(Y, Al) co-substituted perovskite SrTiO3 (2 Y on Sr sites and 2 Al on Ti sites per 8 formula units), single SQS realization, relaxed to zero stress then held at constant strain, P1 symmetry, a ≤ b ≤ c in the pseudocubic frame, monodomain state at 0 K / r2SCAN+rVV10 with PBEsol's Born charges and ε∞ (remark: this method missed its lab check; the cell is polar, so this may be a frozen ferroelectric's response; omits the quantum motion that keeps real SrTiO3 non-polar) / permittivity between fields of ±1 MV/cm (along a) 88.2 / polarization induced by 1 MV/cm (along a, in the stiffer sense) 7.06 μC/cm² / energy density stored at 1 MV/cm (along a, in the stiffer sense) 3.22 J/cm³ / polarization induced by 1 MV/cm (along a, in the softer sense) 8.38 μC/cm² / energy density stored at 1 MV/cm (along a, in the softer sense) 3.99 J/cm³
acac adsorbed on Al/Ni-terminated NiAl(110) precovered with 12.8 Al per nm², 0.94 nm² cell, acac: acetylacetonate / RPBE//rev-vdW-DF2 (remark: the same calculation in rev-vdW-DF2 missed its lab check on clean surfaces; the surface itself rearranges) / formation energy (against CH4(g), H2O(g) and H2(g)) 5.44 eV / change in adsorption energy from the clean surface (positive if weaker) -0.38 eV
reaction in water in which HO2⁻ retains its O–O bond while cleaving the Si–O bond of a Si(OH)2F-OSiH3 cluster used to model SiO2, 3 additional explicit H₂O, etchant at 1 mol L⁻¹, associative reaction path / B3LYP-D4/C-PCM (remark: this method missed its lab check) / Gibbs energy rise at 25 °C (between the two points that set ωB97M-V's barrier) 75.2 kJ/mol
Pca2_1 ZrO2:Sn with 6.25% Sn on the cation sublattice and 3.12% uncompensated O vacancies on the O sublattice, zero pressure, one Zr30Sn2O62 SQS / r2SCAN+rVV10 / effective coordination number of Sn 4.9 / mean bond length of Sn 2.269 Å / effective coordination number of Zr 6.5 / mean bond length of Zr 2.139 Å / effective coordination number of O 3.3 / mean bond length of O 2.142 Å
gaseous GeMe2Cl⁺, singlet, cation of: chlorodimethylgermanium / ωB97X-D3(BJ) / Ge-C distance (center to ligand) 1.905 Å / Ge-Cl distance 2.069 Å / C-Ge-C angle 130 degrees / C-Ge-Cl angle 115 degrees
4H-silicon carbide, substitutional iodine on the carbon site (IC), 4H, hexagonal carbon site, +3 charge state, defect density 1e20 cm⁻³, electron-phonon scattering neglected, relaxation time approximation at 300 K / HSE06 (partly with r2SCAN force constants) + T-matrix and Boltzmann transport (remark: the same calculation in r2SCAN missed its lab check on dopants that give free carriers; the defect's scattering is probably a little low; from a small supercell, whose images affect the defect strongly) / phonon frequency (below which 50% of the heat is carried) 2.5 THz / phonon mean free path (below which 50% of the heat is carried) 830 nm
the gas-phase dissociation ZrCl2(NH2)2⁺ → ZrCl2(NH2)⁺ + NH2 / ωB97M-V//ωB97X-D3(BJ) (remark: not checked against measurements) / dissociation energy at 0 K 2.19 eV
the (20-21) twin boundary in WC-type WC / r²SCAN / radius of the largest interstitial hole, to the nearest nucleus 1.90 Å